Simulation summary

Q: What does ωB97M-V/SMD//B3LYP-D4 give for the aqueous cleavage of the Si-Ge bond of SiH2(OH)-GeH3 (a cluster model of SiGe) by F⁻ with NH4⁺ (3 further explicit waters, etchant at 1 mol/L, its parts already together, associative path) (remark: this method missed its lab check; the change with temperature is unreliable; ωB97M-V's barriers for Ge and SiGe are far above those from measured etch rates)?
A: The Gibbs free energy barrier at 80 °C (largest rise from the reactants or any preceding minimum) is 47.2 kJ/mol and the per-bond log10 TST rate (rate in s⁻¹) for 1 M preassociated etchant at T = 80 °C is 5.9.

Task: estimate the ωB97M-V/SMD//B3LYP-D4 result for neutral hydrolysis of the Ge–N bond of GeF3-NH2 (a model cluster for the oxidized germanium nitride surface) in water (3 additional explicit water molecules, pure water, associative mechanism) (remark: this method missed its lab check; the change with temperature is unreliable).
Answer: Gibbs free energy barrier at 80 °C (largest rise from the reactants or any preceding minimum) 80.2 kJ/mol, log10 k (Eyring, per bond, k in s⁻¹, 80 °C, pure water) 1.0, Gibbs free energy barrier at 160 °C (largest rise from the reactants or any preceding minimum) 81.2 kJ/mol and log10 k (Eyring, per bond, k in s⁻¹, 160 °C, pure water) 3.2

Q: What does ωB97M-V/SMD//B3LYP-D4 give for the Ge(OH)3-OSiH3 + OH⁻ reaction (aqueous, Ge-O cleavage, SiGe oxide cluster model) (plus 4 explicit H2O, etchant conc. 1 M, proceeding associatively) (remark: this method missed its lab check; the change with temperature is unreliable)?
A: The Gibbs free energy barrier at 80 °C (largest rise from the reactants or any preceding minimum) is 28.7 kJ/mol and the log10 of the per-bond transition state theory rate in s⁻¹ at 80 °C in 1 M etchant is 8.6.

Task: estimate the ωB97M-V/SMD//B3LYP-D4 result for aqueous F⁻ attack on the Si-H bond of Si(SiH3)2(OH)-H, a cluster model of silicon, in the presence of NH4⁺ (3 additional explicit water molecules, 1 M preassociated etchant, associative pathway) (remark: this method missed its lab check; the change with temperature is unreliable).
Answer: Gibbs free energy barrier at 80 °C (largest rise from the reactants or any preceding minimum) 81.3 kJ/mol and per-bond log10 TST rate (rate in s⁻¹) for 1 M preassociated etchant at T = 80 °C 0.8

Task: estimate the ωB97M-V/SMD//B3LYP-D4 result for the aqueous-phase peracetic acid oxidation of the Ge-Si bond in a GeH2F-SiH3 cluster representing SiGe (with 3 extra water molecules treated explicitly, 1 mol L⁻¹ etchant, oxidation via a multistep mechanism) (remark: this method missed its lab check; the change with temperature is unreliable; ωB97M-V's barriers for Ge and SiGe are far above those from measured etch rates).
Answer: Gibbs free energy barrier at 80 °C (largest rise from the reactants or any preceding minimum) 101.9 kJ/mol and log10 of the per-bond transition state theory rate in s⁻¹ at 80 °C in 1 M etchant -2.2

Task: estimate the ωB97M-V/SMD//B3LYP-D4 result for the scission by aqueous OH⁻ of the W–N bond in a WO2(OH)-NHWO2OH cluster modeling the oxidized surface of tungsten nitride (with 3 extra water molecules treated explicitly, 1 mol L⁻¹ etchant, via hydrolysis) (remark: this method missed its lab check; the change with temperature is unreliable; the metal has fewer neighbors than in many solids, so may react far more easily than its film; the metal may hold too few waters; ωB97M-V's barriers on metals are below measured ones; forms with a further bridge, which can be much lower, were left out).
Answer: Gibbs free energy barrier at 80 °C (largest rise from the reactants or any preceding minimum) 14.6 kJ/mol and log10 of the per-bond transition state theory rate in s⁻¹ at 80 °C in 1 M etchant 10.7

Q: What does ωB97M-V/SMD//B3LYP-D4 give for the aqueous cleavage of the In-As bond of In(OH)2(H2O)-AsH2 (a cluster model of InAs) by OH⁻ (2 further explicit waters, etchant at 1 mol/L, hydrolysis) (remark: this method missed its lab check; the change with temperature is unreliable; the metal has fewer neighbors than in many solids, so may react far more easily than its film; the metal may hold too few waters; ωB97M-V's barriers on metals are below measured ones)?
A: The Gibbs free energy barrier at 80 °C (largest rise from the reactants or any preceding minimum) is 111.7 kJ/mol and the log10 of the per-bond transition state theory rate in s⁻¹ at 80 °C in 1 M etchant is -3.7.

Task: estimate the ωB97M-V/SMD//B3LYP-D4 result for In–O bond cleavage in InCl2(H2O)-OIn(OH)2(H2O) (a cluster model of In2O3) by OH⁻ in aqueous solution (with 3 extra water molecules treated explicitly, 1 mol L⁻¹ etchant, via hydrolysis) (remark: this method missed its lab check; the change with temperature is unreliable; the metal has fewer neighbors than in many solids, so may react far more easily than its film; the metal may hold too few waters; ωB97M-V's barriers on metals are below measured ones; forms with a further bridge, which can be much lower, were left out).
Answer: Gibbs free energy barrier at 80 °C (largest rise from the reactants or any preceding minimum) 28.9 kJ/mol and log10 of the per-bond transition state theory rate in s⁻¹ at 80 °C in 1 M etchant 8.6

Task: estimate the ωB97M-V/SMD//B3LYP-D4 result for Si–O bond cleavage in SiF3-OSiH3 (a cluster model of SiO2) by F⁻ in aqueous solution (plus 2 explicit H2O, etchant conc. 1 M, proceeding associatively) (remark: this method missed its lab check; the change with temperature is unreliable).
Answer: Gibbs free energy barrier at 80 °C (largest rise from the reactants or any preceding minimum) 52.1 kJ/mol and log10 of the per-bond transition state theory rate in s⁻¹ at 80 °C in 1 M etchant 5.2

Q: What does ωB97M-V/SMD//B3LYP-D4 give for the aqueous cleavage of the Zn-O bond of Zn(OH)(H2O)2-OZn(OH)(H2O)2 (a cluster model of an oxide of In, Ga, Zn or Sn, such as IGZO or ITO) by HO2⁻ (keeping its O-O bond) (3 added explicit waters, c(etchant) = 1 mol/L, via initial addition of the new group to the metal) (remark: this method missed its lab check; the change with temperature is unreliable; the metal has fewer neighbors than in many solids, so may react far more easily than its film; the metal may hold too few waters; ωB97M-V's barriers on metals are below measured ones; forms with a further bridge, which can be much lower, were left out)?
A: The Gibbs free energy barrier at 80 °C (largest rise from the reactants or any preceding minimum) is 28.3 kJ/mol and the log10 of the per-bond transition state theory rate in s⁻¹ at 80 °C in 1 M etchant is 8.7.

Task: estimate the ωB97M-V/SMD//B3LYP-D4 result for the aqueous cleavage of the Si-Si bond of SiF-Si at a corner of a ten-atom cage cut from silicon and capped with H, as on a (111) face (a cluster model of silicon) by NH2O⁻ (3 further explicit waters, etchant at 1 mol/L, associative path) (remark: this method missed its lab check; the change with temperature is unreliable).
Answer: Gibbs free energy barrier at 80 °C (largest rise from the reactants or any preceding minimum) 45.1 kJ/mol and log10 of the per-bond transition state theory rate in s⁻¹ at 80 °C in 1 M etchant 6.2

Task: estimate the ωB97M-V/SMD//B3LYP-D4 result for the aqueous cleavage of the Ga-O bond of Ga(OH)2(H2O)-OGa(OH)2(H2O) (a cluster model of Ga2O3) by H3PO4 (3 further explicit waters, etchant at 1 mol/L, a path on which the metal first binds the new group) (remark: this method missed its lab check; the change with temperature is unreliable; the metal has fewer neighbors than in many solids, so may react far more easily than its film; the metal may hold too few waters; ωB97M-V's barriers on metals are below measured ones; forms with a further bridge, which can be much lower, were left out).
Answer: Gibbs free energy barrier at 80 °C (largest rise from the reactants or any preceding minimum) 28.9 kJ/mol, log10 of the per-bond transition state theory rate in s⁻¹ at 80 °C in 1 M etchant 8.6, Gibbs free energy barrier at 160 °C (largest rise from the reactants or any preceding minimum) 29.7 kJ/mol and log10 of the per-bond transition state theory rate in s⁻¹ at 160 °C in 1 M etchant 9.4

Q: What does ωB97M-V/SMD//B3LYP-D4 give for H2SO5 oxidation of the Si–H bond in Si(OSiH3)2(SiH3)-H in water (cluster model of native oxide on Si) (extra explicit H2O: 3, etchant: 1 M and preassociated, oxidation: multistep) (remark: this method missed its lab check; the change with temperature is unreliable)?
A: The Gibbs free energy barrier at 80 °C (largest rise from the reactants or any preceding minimum) is 131.8 kJ/mol, the per-bond log10 TST rate (rate in s⁻¹) for 1 M preassociated etchant at T = 80 °C is -6.6, the Gibbs free energy barrier at 130 °C (largest rise from the reactants or any preceding minimum) is 142.4 kJ/mol and the per-bond log10 TST rate (rate in s⁻¹) for 1 M preassociated etchant at T = 130 °C is -5.5.

Q: What does ωB97M-V/SMD//B3LYP-D4 give for the aqueous cleavage of the Si-Sb bond of Si(OH)3-SbH2 (a cluster model of antimony-doped silicon) by water (3 further explicit waters, in pure water, associative path) (remark: this method missed its lab check; the change with temperature is unreliable)?
A: The Gibbs free energy barrier at 80 °C (largest rise from the reactants or any preceding minimum) is 69.5 kJ/mol, the log10 k (Eyring, per bond, k in s⁻¹, 80 °C, pure water) is 2.6, the Gibbs free energy barrier at 160 °C (largest rise from the reactants or any preceding minimum) is 82.9 kJ/mol and the log10 k (Eyring, per bond, k in s⁻¹, 160 °C, pure water) is 3.0.

Q: What does ωB97M-V/SMD//B3LYP-D4 give for the Si(NH2)3-NH2 + H3PO4 reaction in water (Si–N bond breaking, silicon nitride cluster model) (plus 2 explicit H2O, etchant conc. 1 M, proceeding associatively) (remark: this method missed its lab check; the change with temperature is unreliable; ωB97M-V's Si-N barriers are far below those from measured etch rates)?
A: The Gibbs free energy barrier at 80 °C (largest rise from the reactants or any preceding minimum) is 43.3 kJ/mol, the log10 of the per-bond transition state theory rate in s⁻¹ at 80 °C in 1 M etchant is 6.5, the Gibbs free energy barrier at 160 °C (largest rise from the reactants or any preceding minimum) is 41.2 kJ/mol and the log10 of the per-bond transition state theory rate in s⁻¹ at 160 °C in 1 M etchant is 8.0.

Task: estimate the ωB97M-V/SMD//B3LYP-D4 result for the aqueous cleavage of the Hf-O bond of HfF3-OSi(OH)3 (a cluster model of a silicate of Hf) by H2O2 (keeping its O-O bond) (3 further explicit waters, etchant at 1 mol/L, a path on which the metal first binds the new group) (remark: this method missed its lab check; the change with temperature is unreliable; B3LYP-D4 and ωB97M-V disagree, so the saddle may be misplaced; the metal has fewer neighbors than in many solids, so may react far more easily than its film; the metal may hold too few waters; ωB97M-V's barriers on metals are below measured ones; forms with a further bridge, which can be much lower, were left out).
Answer: Gibbs free energy barrier at 80 °C (largest rise from the reactants or any preceding minimum) 36.3 kJ/mol and log10 of the per-bond transition state theory rate in s⁻¹ at 80 °C in 1 M etchant 7.5

Task: estimate the ωB97M-V/SMD//B3LYP-D4 result for the aqueous reaction Zn(OH)(H2O)2-OGa(OH)2(H2O) + HCl (Zn-O scission, cluster model of In, Ga, Zn or Sn oxide, e.g. IGZO, ITO) (1 M pre-complexed etchant, +3 explicit H2O, new metal-ligand bond forms first) (remark: this method missed its lab check; the change with temperature is unreliable; the metal has fewer neighbors than in many solids, so may react far more easily than its film; the metal may hold too few waters; ωB97M-V's barriers on metals are below measured ones; forms with a further bridge, which can be much lower, were left out).
Answer: Gibbs free energy barrier at 80 °C (largest rise from the reactants or any preceding minimum) 21.6 kJ/mol

Q: What does ωB97M-V/SMD//B3LYP-D4 give for the aqueous-phase Si-O bond breaking of the silylated oxide or low-k film cluster model Si(CH2Cl)(CH3)2-OSiH3 by HF (plus 3 explicit H2O, etchant conc. 1 M, proceeding associatively) (remark: this method missed its lab check; the change with temperature is unreliable)?
A: The Gibbs free energy barrier at 80 °C (largest rise from the reactants or any preceding minimum) is 110.4 kJ/mol and the log10 of the per-bond transition state theory rate in s⁻¹ at 80 °C in 1 M etchant is -3.5.

Task: estimate the ωB97M-V/SMD//B3LYP-D4 result for Si-H bond oxidation by HO2⁻ in water, with the SiH2(NH2)-H cluster representing hydrogen-rich nitride or polysilazane (with 3 extra water molecules treated explicitly, 1 mol L⁻¹ etchant, oxidation via a multistep mechanism) (remark: this method missed its lab check; the change with temperature is unreliable; probably overstates the barrier, as another protonated group would leave first; probably too high, as this functional overestimates saddles with a long O-O bond).
Answer: Gibbs free energy barrier at 80 °C (largest rise from the reactants or any preceding minimum) 76.1 kJ/mol and log10 of the per-bond transition state theory rate in s⁻¹ at 80 °C in 1 M etchant 1.6

Q: What does ωB97M-V/SMD//B3LYP-D4 give for the aqueous cleavage of the Si-C bond of Si(OH)2-CH2 in the ring Si(OH)2CH2(SiH2CH2)2 (a cluster model of SiC or SiCO) by HF2⁻ (plus 3 explicit H2O, etchant conc. 1 M, proceeding associatively) (remark: this method missed its lab check; the change with temperature is unreliable)?
A: The Gibbs free energy barrier at 80 °C (largest rise from the reactants or any preceding minimum) is 164.2 kJ/mol and the log10 of the per-bond transition state theory rate in s⁻¹ at 80 °C in 1 M etchant is -11.4.

Task: estimate the ωB97M-V/SMD//B3LYP-D4 result for Mo–O bond cleavage in MoO2(OH)-OMoO2OH (a cluster model of MoO3) by OH⁻ in aqueous solution (with 4 extra water molecules treated explicitly, 1 mol L⁻¹ etchant, via hydrolysis) (remark: this method missed its lab check; the change with temperature is unreliable; the metal has fewer neighbors than in many solids, so may react far more easily than its film; the metal may hold too few waters; ωB97M-V's barriers on metals are below measured ones; forms with a further bridge, which can be much lower, were left out).
Answer: Gibbs free energy barrier at 80 °C (largest rise from the reactants or any preceding minimum) 37.8 kJ/mol and log10 of the per-bond transition state theory rate in s⁻¹ at 80 °C in 1 M etchant 7.3

Q: What does ωB97M-V/SMD//B3LYP-D4 give for the oxidation of the Si–H bond in the silicon cluster model Si(SiH3)3–H by aqueous H2O2 (with 2 extra water molecules treated explicitly, 1 mol L⁻¹ etchant, oxidation via a multistep mechanism) (remark: this method missed its lab check; the change with temperature is unreliable)?
A: The Gibbs free energy barrier at 80 °C (largest rise from the reactants or any preceding minimum) is 150.6 kJ/mol and the log10 of the per-bond transition state theory rate in s⁻¹ at 80 °C in 1 M etchant is -9.4.

Task: estimate the ωB97M-V/SMD//B3LYP-D4 result for the aqueous cleavage of the Si-O bond of Si(OSiH3)2(O⁻)-OSiH3 (a cluster model of SiO2 in an alkali) by HF with H3O⁺ (3 additional explicit water molecules, 1 M preassociated etchant, associative pathway) (remark: this method missed its lab check; the change with temperature is unreliable).
Answer: Gibbs free energy barrier at 80 °C (largest rise from the reactants or any preceding minimum) 39.0 kJ/mol and per-bond log10 TST rate (rate in s⁻¹) for 1 M preassociated etchant at T = 80 °C 7.1

Task: estimate the ωB97M-V/SMD//B3LYP-D4 result for the aqueous cleavage of the Si-O bond of Si(CH3)2-O in the ring Si(CH3)2O(SiH2O)2 (a cluster model of a low-k organosilicate) by HF2⁻ (3 further explicit waters, etchant at 1 mol/L, associative path) (remark: this method missed its lab check; the change with temperature is unreliable).
Answer: Gibbs free energy barrier at 80 °C (largest rise from the reactants or any preceding minimum) 96.7 kJ/mol and log10 of the per-bond transition state theory rate in s⁻¹ at 80 °C in 1 M etchant -1.4

Q: What does ωB97M-V/SMD//B3LYP-D4 give for the aqueous cleavage of the Si-O bond of Si(CH3)(OH)2-OSiH3 (a cluster model of a low-k organosilicate) by acetic acid (plus 3 explicit H2O, etchant conc. 1 M, proceeding associatively) (remark: this method missed its lab check; the change with temperature is unreliable)?
A: The Gibbs free energy barrier at 80 °C (largest rise from the reactants or any preceding minimum) is 92.3 kJ/mol and the log10 of the per-bond transition state theory rate in s⁻¹ at 80 °C in 1 M etchant is -0.8.

Q: What does ωB97M-V/SMD//B3LYP-D4 give for the aqueous cleavage of the Si-C bond of Si(OH)F2-CH3 (a cluster model of a low-k organosilicate) by HF with H3O⁺ (3 further explicit waters, etchant at 1 mol/L, its parts already together, associative path) (remark: this method missed its lab check; the change with temperature is unreliable)?
A: The Gibbs free energy barrier at 80 °C (largest rise from the reactants or any preceding minimum) is 160.2 kJ/mol and the per-bond log10 TST rate (rate in s⁻¹) for 1 M preassociated etchant at T = 80 °C is -10.8.

Q: What does ωB97M-V/SMD//B3LYP-D4 give for aqueous-phase silicon–nitrogen bond hydrolysis assisted by NH3 in silicon nitride modeled as the Si(NH2)(OH)2-N(SiH3)2 cluster (plus 3 explicit H2O, etchant conc. 1 M, proceeding associatively) (remark: this method missed its lab check; the change with temperature is unreliable; ωB97M-V's Si-N barriers are far below those from measured etch rates)?
A: The Gibbs free energy barrier at 80 °C (largest rise from the reactants or any preceding minimum) is 81.7 kJ/mol and the log10 of the per-bond transition state theory rate in s⁻¹ at 80 °C in 1 M etchant is 0.8.

Task: estimate the ωB97M-V/SMD//B3LYP-D4 result for HF-induced splitting of In(OH)F(H2O)-NHIn(OH)2(H2O) (InN model cluster) at its In–N bond under aqueous conditions (3 added explicit waters, c(etchant) = 1 mol/L, via initial addition of the new group to the metal) (remark: this method missed its lab check; the change with temperature is unreliable; the metal has fewer neighbors than in many solids, so may react far more easily than its film; the metal may hold too few waters; ωB97M-V's barriers on metals are below measured ones; forms with a further bridge, which can be much lower, were left out).
Answer: Gibbs free energy barrier at 80 °C (largest rise from the reactants or any preceding minimum) 69.4 kJ/mol and log10 of the per-bond transition state theory rate in s⁻¹ at 80 °C in 1 M etchant 2.6

Q: What does ωB97M-V/SMD//B3LYP-D4 give for the aqueous cleavage of the Si-H bond of SiH-H on an edge of a ten-atom cage cut from silicon and capped with H, as on a (100) face (a cluster model of silicon) by water (helped by H3PO4) (3 additional explicit water molecules, 1 M etchant, direct pathway without adduct formation) (remark: this method missed its lab check; the change with temperature is unreliable)?
A: The Gibbs free energy barrier at 80 °C (largest rise from the reactants or any preceding minimum) is 152.7 kJ/mol, the log10 of the per-bond transition state theory rate in s⁻¹ at 80 °C in 1 M etchant is -9.7, the Gibbs free energy barrier at 160 °C (largest rise from the reactants or any preceding minimum) is 169.4 kJ/mol and the log10 of the per-bond transition state theory rate in s⁻¹ at 160 °C in 1 M etchant is -7.5.

Task: estimate the ωB97M-V/SMD//B3LYP-D4 result for the cleavage of the Ge-H bond of GeH2(GeH3)-H (a cluster model of germanium) by HF2⁻ with NH4⁺ in aqueous solution (1 M pre-complexed etchant, +3 explicit H2O, direct reaction, no adduct formed) (remark: this method missed its lab check; the change with temperature is unreliable; ωB97M-V's barriers for Ge and SiGe are far above those from measured etch rates).
Answer: Gibbs free energy barrier at 80 °C (largest rise from the reactants or any preceding minimum) 136.0 kJ/mol and per-bond log10 TST rate (rate in s⁻¹) for 1 M preassociated etchant at T = 80 °C -7.3

Q: What does ωB97M-V/SMD//B3LYP-D4 give for aqueous H2O2 oxidation, with HCl participating, of the Si–Ge bond in a cluster mimicking SiGe (SiH(GeH3)2-GeH3) (one-step oxidation mechanism, with 3 additional explicit waters, etchant as a preformed complex at 1 M) (remark: this method missed its lab check; the change with temperature is unreliable; ωB97M-V's barriers for Ge and SiGe are far above those from measured etch rates)?
A: The Gibbs free energy barrier at 80 °C (largest rise from the reactants or any preceding minimum) is 151.3 kJ/mol and the per-bond log10 TST rate (rate in s⁻¹) for 1 M preassociated etchant at T = 80 °C is -9.5.

Q: What does ωB97M-V/SMD//B3LYP-D4 give for the oxidative reaction of CH3C(O)OOH with the Si–H bond of SiH2(SiH3)–H (a molecular model of silicon) in aqueous medium (one-step oxidation, [etchant] = 1 M, 3 extra explicit H2O) (remark: this method missed its lab check; the change with temperature is unreliable)?
A: The Gibbs free energy barrier at 80 °C (largest rise from the reactants or any preceding minimum) is 151.3 kJ/mol and the log10 of the per-bond transition state theory rate in s⁻¹ at 80 °C in 1 M etchant is -9.5.